At the DFT (r2SCAN) level, rock-salt scandium nitride (remark: doubtful) shows a ρ of 4.275 g cm⁻³. In the lab, ScN (Fm-3m) shows a density of 4.21 g/cm³ (cubic, theoretical density). At the DFT (PBEsol) level, Ni2GeSi [Pmc21] shows a heat of formation of -0.47 eV atom⁻¹. At the DFT (PBEsol) level, AgTe [F-43m] (remark: without LO-TO splitting) shows a highest-frequency Γ mode without LO–TO splitting of 148 cm^-1. At the DFT (PBE) level, a two-dimensional structure of HfNBr (hafnium nitride bromide) (under an in-plane biaxial strain of +3%) shows a frequency of the lowest Γ-point optical mode (negative values denote imaginary frequencies) of 49.30 cm^-1.